First-principles data

Task: estimate the r2SCAN-D4//ωB97X-D3(BJ) result for the gas-phase dissociative ionization e⁻ + Si(vinyl)Cl3 → Si(vinyl)Cl2⁺ + Cl + 2 e⁻ (remark: not checked against measurements).
Answer: 0 K thermochemical threshold energy 11.81 eV

Task: estimate the ωB97M-V//ωB97X-D3(BJ) result for the gas-phase ion-pair formation e⁻ + FeCpCl → FeCp⁺ + Cl⁻ + e⁻ (remark: not checked against measurements).
Answer: 0 K thermochemical threshold energy 7.82 eV

Task: estimate the PBE0-D3(BJ)//ωB97X-D3(BJ) result for the gas-phase EI fragmentation SiClI3 + e⁻ → [SiClI2]⁺ + I + 2e⁻ (remark: not checked against measurements).
Answer: 0 K thermochemical threshold energy 10.33 eV

Q: What does CCSD(T)//ωB97X-D3(BJ) give for the gas-phase EI fragmentation RuOBr2 + e⁻ → [RuBr2]⁺ + O + 2e⁻ (remark: not checked against measurements; some of this molecule's thresholds have a large triples correction; a ground state's spin is unsure; spin-contaminated)?
A: The 0 K thermochemical threshold energy is 13.79 eV.